Calculated properties

NbCoP (Pnma), (010) surface, 7.1 Å film | r2SCAN+rVV10 | surface energy 2.97 J/m²
Th3ZrN4I4 (I4mm) | RS-DDH | theoretical bandgap energy 3.37 eV
Hg4ZnSe2Te3 (Cm) | HSE06 | theoretical energy gap between occupied and unoccupied states 0.080 eV
HfTa2Mn3(110) surface (P4/mmm), 6.5 Å slab | PBEsol+DMFT | largest persistent d-electron local moment in the paramagnet 1.425 μB | maximum instantaneous local moment of a d shell 2.389 μB | ratio of the quasiparticle effective mass to the band mass 2.181
CuAlSSe (I212121), Sn_{Al} defect, substitution level 1/8 | PBEsol (remark: doubtful) | theoretical largest energy gap near the Fermi level 0.336 eV
MoPt5Cu4(101) surface (P4/mmm), 8.2 Å slab | r²SCAN | nearest-neighbor distance averaged over all atoms 2.532 Å | vertical distance between the film's topmost and bottommost nuclei 8.131 Å | separation of the closest pair of atoms 2.395 Å
Cu2HfS3 (C2/m), (110) surface, 10.8 Å film | PBEsol | E_vac − E_VBM 5.47 eV
Nb5Si3 (P63/mcm), Na substituting for Nb (8-fold site), 1 in 20 | rev-vdW-DF2 | N(E) within ~0.4 eV of EF 0.697 states/eV per atom
Sr8Bi3SbO2 (Amm2) | r2SCAN+D4 (remark: doubtful: a reported test of magnetic order or of stability may not show what is said of it) | theoretical bandgap energy 1.31 eV
NiAuIn2 (P-3m1), (11-20) surface, 6.2 Å film | r²SCAN | nearest-neighbor distance averaged over all atoms 2.587 Å | vertical distance between the film's topmost and bottommost nuclei 4.104 Å | separation of the closest pair of atoms 2.575 Å
Li4CuBr5 (R3m), Te_{Br} defect (site 3 of 5), substitution level 1/15 | MACE-MPA-0+D3(BJ) (machine-learned potential) | substitutional energy 1.47 eV
Mg2Sc2Au3Zn (P-4m2), Ag substituting for Mg, 1 in 8 | r2SCAN+SOC (remark: doubtful: it includes the strain energy of another functional's geometry) | substitutional energy 0.76 eV